Calculated properties

With r2SCAN+rVV10, we obtain for the band of the Ru-C stretch of C bonded to O and Ru (one mode per cell) at the reacting site after the step O-Ru(C5H5)(CO)2* + H2O → O-Ru(OH)(CO)2* + CpH (earlier: RuCpEt(CO)2 binds at O-H and loses Et as C2H6) on α-cristobalite SiO₂(101) with a single-silanol density of 4.9 nm⁻² (cell covering 1.6 square nanometres) (remark: not checked against measurements; the product may have lower forms) an infrared band strength per cell for out-of-plane polarisation of 1.6 km/mol.
With PBEsol on HSE06 geometries, we obtain for Ca on Zr's site next to Si on Zr's site in monoclinic ZrO2 (space group P21/c) (charge -1, spin 1/2, about C1 symmetry) (remark: this charge is never the stable one) a total net spin on calcium atoms of 0.01 electrons, a total net spin on oxygen atoms of 1.01 electrons, a total net spin on silicon atoms of 0.00 electrons and a total net spin on zirconium atoms of -0.01 electrons.
Calculations on a C atom (in C5HF6O2; bonded to 3 F and C; C-F 1.34 to 1.35 Å, C-C 1.51 Å) of reacted hexafluoroacetylacetone (enol) (split into C5HF6O2 (on Hf and O) and H (on O)) on bare (001) surface of monoclinic HfO₂ (adsorbate coverage of 0.95 per nm²) with HSE06 ΔSCF on r2SCAN+rVV10 geometries (remark: its lab check passed, but had no case like this; the surface is metastable, as it has a lower form; other products may be lower) yield a C 1s binding energy (referenced to the vacuum level of the adsorbate-free surface, calibrated to one measured line) of 297.23 eV.
With r2SCAN+rVV10, we obtain for the reaction La-O + CH3OH → La-OCH3 + H-O of one molecule with one La-O bond in non-crystalline LaAlO₃ (attack at La in 6-fold O coordination, breaking a typical 2.68 Å bond to O, which has 1 Al and 3 La nearest neighbors and bond angles of 92°, 100° and 141° with that bond) (remark: this method missed its lab check on reaction energies; a learned potential made the glass; other bonds change too; the search is unsure in glasses with a metal; the attacked bond doesn't fully break) a reaction energy ΔE referenced to the isolated molecule and the bare glass, negative if favorable of 1.54 eV.
Calculations on gaseous Nb(vinyl)F4 (name: tetrafluoro(vinyl)niobium) with binary-encounter-Bethe (BEB) theory on G0W0 levels//ωB97X-D3(BJ) (remark: not checked against measurements) yield a total electron impact ionisation cross-section at 100 eV of 13.5 Å², a total electron impact ionisation cross-section at 200 eV of 11.8 Å², a total electron impact ionisation cross-section at 500 eV of 7.52 Å² and a total electron impact ionisation cross-section at 1000 eV of 4.72 Å².
With GGA-PBEsol, we obtain for S diffusion along the coincidence interface of Cu(111) with Ta-terminated WC-type TaN(0001) (near-coincidence 4:3 cell, rotated through 30°, TaN layer under -0.6% and -0.6% in-plane strain) (remark: the same calculation in r2SCAN missed its lab check; an idealized interface) a relative energy of substitutional S, referenced to the most stable S state there of 0.00 eV and an energy of the S_Cu–V_Cu pair relative to the most stable S state there of 0.10 eV.
Calculations on the reaction NH2(surface) + HCl(g) → Cl(surface) + NH3(g) on GaN(0001) having three Ga–NH₂ and one Ga–NH₃ per four top-layer Ga atoms, with 5.7 Ga–NH₂ per nm² then converted to Ga–Cl (simulation cell with a 1.05 nm² cross-section parallel to the surface) with HSE06//r2SCAN+rVV10 (remark: not checked against measurements; the polar slab has an unscreened field) yield a mean reaction energy between zero coverage and this coverage of -0.98 eV and a mean ΔE_rxn from 2.9 nm⁻² up to this coverage of -0.82 eV.
With BEEF-vdW on rev-vdW-DF2 geometries, we obtain for an ordered monolayer of the alcohol C12H26O (R-OH → RO* + H*, R = dodecyl, H* on a surface anion) on clean wurtzite ZnO(101̄0) (packing density 3.98 molecules/nm², 2 per supercell) (remark: this kind of calculation missed its lab check; such changes were mostly too negative; protons moved, so the layer isn't quite the equation's product) a work function change upon coating (vacuum level shift, no band bending) of -0.92 eV.